## a-SiO2 (4.1 Si-CH3/nm²), MoOCl4 adsorbed, 1.45 nm² of surface per supercell
r²SCAN+rVV10 results
remark: one patch of a glass that a learned potential made; the slab may have a lower form
Δμ per cell on adsorption (positive for positive end outward): -0.12 e Å
ΔZPE for adsorption: 0.02 eV
ΔS_ads (harmonic, 250 °C, 1 bar): -170 J/(mol K)